[PBEsol + Landauer transport] Sc substituting for Al at the asymmetric 35.4° grain boundary (1 -4 1)/(-11 -4 5) (Σ27) in L12 Al3Sc, minimum-energy configuration among those tested, 1.88 antisite atoms/nm² (remark: the same calculation in r2SCAN missed its lab check on pure metals' clean boundaries): area-specific resistance = 1.86 fΩ m², ⟨R⟩ for electrons impinging from the (1 -4 1) grain = 52.1 %, ⟨R⟩ for electrons impinging from the (-11 -4 5) grain = 51.1 %, Landauer–Büttiker conductance per unit area = 0.2777 ×10¹⁵ S/m²
[PBEsol + Landauer transport] the (10-13) twin boundary in WC-type TaN (remark: the same calculation in r2SCAN missed its lab check on pure metals' clean boundaries; sensitive to the cell, as the crystal has few channels): area-specific resistance = 45.6 fΩ m², mean electron reflection probability = 60.9 %, Landauer–Büttiker conductance per unit area = 0.01333 ×10¹⁵ S/m²
[r²SCAN + Landauer transport] the (11-25)[1-100] symmetric tilt grain boundary in hcp Ru (remark: this method missed its lab check; may not be converged): area-specific resistance = 0.639 fΩ m², mean electron reflection probability = 53.0 %, Landauer–Büttiker conductance per unit area = 0.8295 ×10¹⁵ S/m²
[r²SCAN + Landauer transport] the Σ79 (10 7 3)[-111] symmetric tilt grain boundary in fcc Cu (remark: this method missed its lab check): area-specific resistance = 0.144 fΩ m², mean electron reflection probability = 14.2 %, Landauer–Büttiker conductance per unit area = 0.9858 ×10¹⁵ S/m²
[r²SCAN + Landauer transport] stacking fault on (1 1 0) with displacement vector 1/4[1 -1 1] in C11b MoSi2 (remark: this method missed its lab check on pure metals' clean boundaries; sensitive to the cell, as the crystal has few channels): area-specific resistance = 44.4 fΩ m², mean electron reflection probability = 83.5 %, Landauer–Büttiker conductance per unit area = 0.01878 ×10¹⁵ S/m²
[PBEsol with spin–orbit coupling + Landauer transport] Σ5 (001) twist grain boundary in fcc Au (remark: the same calculation in r2SCAN missed its lab check): area-specific resistance = 0.277 fΩ m², mean electron reflection probability = 19.3 %, Landauer–Büttiker conductance per unit area = 0.6970 ×10¹⁵ S/m²
[r²SCAN + Landauer transport] Σ25 (534)[11-2] symmetric tilt grain boundary in bcc Nb (remark: this method missed its lab check; may depend on the cell's size; the boundary changed form in its last relaxation; may not be converged): area-specific resistance = 0.596 fΩ m², mean electron reflection probability = 52.8 %, Landauer–Büttiker conductance per unit area = 0.8847 ×10¹⁵ S/m²
[PBEsol + Landauer transport] C54 TiSi2(001) / 7 atomic planes of Ti-terminated rock-salt TiN(111) / C54 TiSi2(001) junction, stack order bottom-up, domain matching of 3:7:3 surface cells, strains within 3%, in-plane rotations of close-packed directions of 18° and 18° across successive interfaces, axis convention a < b < c (remark: the same calculation in r2SCAN missed its lab check on sharp joins of pure metals; an idealized interface): area-specific resistance = 3.21 fΩ m², mean electron reflection probability = 63.6 %, Landauer–Büttiker conductance per unit area = 0.1977 ×10¹⁵ S/m²
[PBEsol + Landauer transport] Σ51 (551)[1-10] symmetric tilt grain boundary in fcc Ag (remark: the same calculation in r2SCAN missed its lab check): area-specific resistance = 0.138 fΩ m², mean electron reflection probability = 11.1 %, Landauer–Büttiker conductance per unit area = 0.7998 ×10¹⁵ S/m²
[PBEsol + Landauer transport] CsCl-type NiAl(110) / about 10 Å of melt-quenched Ta3SiN2 / CsCl-type NiAl(110) junction, min. energy over 3 small samples, stack read from bottom to top, orientation relationship: close-packed rows parallel (remark: the same calculation in r2SCAN missed its lab check on sharp joins of pure metals; a learned potential made the glass): area-specific resistance = 3.04 fΩ m², mean electron reflection probability = 76.1 %, Landauer–Büttiker conductance per unit area = 0.2506 ×10¹⁵ S/m²
[LAK + Landauer transport] Σ3 (22-1)/(001)[1-10] asymmetric tilt grain boundary in rock-salt ZrN (remark: the same calculation in r2SCAN missed its lab check on pure metals' clean boundaries; a lower structure may exist): area-specific resistance = 2.14 fΩ m², ⟨R⟩ for electrons impinging from the (22-1) grain = 71.5 %, ⟨R⟩ for electrons impinging from the (001) grain = 68.9 %, Landauer–Büttiker conductance per unit area = 0.3282 ×10¹⁵ S/m²
[r²SCAN + Landauer transport] fcc Rh(111) / Rh2Si-terminated MnP-type RhSi(101) junction, listed bottom to top, 12:3 surface-cell match, strain ≤ 2.4%, close-packed rows parallel (remark: this method missed its lab check on sharp joins of pure metals; an idealized interface; may not be converged; sensitive to the cell, as the crystal has few channels; it has moments that may be an artifact): area-specific resistance = 5.54 fΩ m², mean reflection coefficient for electrons arriving from the bottom Rh layer = 94.5 %, mean reflection probability, electrons incident from upper RhSi = 37.6 %, Landauer–Büttiker conductance per unit area = 0.1192 ×10¹⁵ S/m²